First-principles data

detailed balance with unit sticking on rev-vdW-DF2 gives CH3F on Al-terminated ZrAl3(110) with the ZrAl₃-type (D0₂₃) structure (remark: this method missed its lab check on binding energies) a log10 of the desorption rate constant in s⁻¹ (200 °C) of 12.0, a log10 of the desorption rate constant in s⁻¹ (300 °C) of 12.4 and a log10 of the desorption rate constant in s⁻¹ (400 °C) of 12.6.
detailed balance with unit sticking on RPBE//rev-vdW-DF2 gives Al(CH3CH(CH2)CH3)2(CH2CHCH2) adsorbed on Al-terminated Ni2Al3(10-11) (remark: the same calculation in rev-vdW-DF2 missed its lab check on binding energies; some starts fell apart, so it may be short-lived) a log10 of the desorption rate constant in s⁻¹ (200 °C) of 11.1, a log10 of the desorption rate constant in s⁻¹ (300 °C) of 12.6 and a log10 of the desorption rate constant in s⁻¹ (400 °C) of 13.6.
detailed balance with unit sticking on r2SCAN+rVV10//rev-vdW-DF2 predicts that adsorbed Al(CH2CHCH2)(C2H5)2 on Al-terminated NiAl(100) (remark: the same calculation in rev-vdW-DF2 missed its lab check on binding energies; some starts fell apart, so it may be short-lived) has a log10 of the desorption rate constant in s⁻¹ (200 °C) of -11.4, a log10 of the desorption rate constant in s⁻¹ (300 °C) of -5.9 and a log10 of the desorption rate constant in s⁻¹ (400 °C) of -2.1.
detailed balance with unit sticking on optB88-vdW//rev-vdW-DF2 gives Al(CH3CH(CH2)CH3)2(hfac) adsorbed on Al/Cu-terminated θ-CuAl2(101) (hfac: hexafluoroacetylacetonate) (remark: the same calculation in rev-vdW-DF2 missed its lab check on binding energies; the surface itself rearranges) a log10 of the desorption rate constant in s⁻¹ (200 °C) of -2.5, a log10 of the desorption rate constant in s⁻¹ (300 °C) of 1.4 and a log10 of the desorption rate constant in s⁻¹ (400 °C) of 4.2.
detailed balance with unit sticking on RPBE//rev-vdW-DF2 gives CH3CCH* on Al/Cu-terminated η2-CuAl(001), Miller indices in the b < c < a setting (remark: the same calculation in rev-vdW-DF2 missed its lab check on binding energies) a log10 of the desorption rate constant in s⁻¹ (200 °C) of 3.3, a log10 of the desorption rate constant in s⁻¹ (300 °C) of 5.7 and a log10 of the desorption rate constant in s⁻¹ (400 °C) of 7.3.
detailed balance with unit sticking on r2SCAN+rVV10//rev-vdW-DF2 gives adsorbed CH3CHO on Ir(100) (remark: the same calculation in rev-vdW-DF2 missed its lab check on binding energies; some starts fell apart, so it may be short-lived) a log10 of the desorption rate constant in s⁻¹ (200 °C) of 3.3, a log10 of the desorption rate constant in s⁻¹ (300 °C) of 5.7 and a log10 of the desorption rate constant in s⁻¹ (400 °C) of 7.5.
detailed balance with unit sticking on r2SCAN+rVV10//rev-vdW-DF2 predicts that adsorbed BCl3 on Rh(100) (remark: the same calculation in rev-vdW-DF2 missed its lab check on binding energies) has a log10 of the desorption rate constant in s⁻¹ (200 °C) of -4.5, a log10 of the desorption rate constant in s⁻¹ (300 °C) of -0.9 and a log10 of the desorption rate constant in s⁻¹ (400 °C) of 1.6.
detailed balance with unit sticking on optB88-vdW//rev-vdW-DF2 predicts that cyclo[C(CH2CH3)CH2CH2CH2CH]* on Co/Si-terminated CoSi2(110) (remark: the same calculation in rev-vdW-DF2 missed its lab check on binding energies) has a log10 of the desorption rate constant in s⁻¹ (200 °C) of 5.2, a log10 of the desorption rate constant in s⁻¹ (300 °C) of 7.5 and a log10 of the desorption rate constant in s⁻¹ (400 °C) of 9.1.
detailed balance with unit sticking on rev-vdW-DF2 predicts that HN(CH3)2 adsorbed on Al/Ru-terminated RuAl(110) (remark: this method missed its lab check on binding energies) has a log10 of the desorption rate constant in s⁻¹ (200 °C) of 4.3, a log10 of the desorption rate constant in s⁻¹ (300 °C) of 6.4 and a log10 of the desorption rate constant in s⁻¹ (400 °C) of 7.9.